Simulation summary

| Crystal | Symmetry | System | Theory | Remark | Result |
|---|---|---|---|---|---|
| GeSi2O6 | C222 | - | r²SCAN | doubtful | hole mass (harmonic mean over directions) 3.012 m_e |
| TlAlPAs | Pmm2 | - | r²SCAN | - | hole mass (harmonic mean over directions) 0.101 m_e; shear modulus (Hill average) 34.33 GPa; Young's modulus (Hill average) 87.69 GPa; Poisson's ratio (Hill average) 0.277; longitudinal speed of sound in a polycrystal 4.456 km/s |
| willemite-II Si3N4 | I-43d | +2.25% shear strain between [001] and [110] | GFN1-xTB (tight binding) | doubtful | hole mass (harmonic mean over directions) 2.316 m_e |
| MgZn4O5 | Cm | +2% biaxial strain in the (100) plane, other dimensions held | AM05 | - | hole mass (harmonic mean over directions) 0.552 m_e |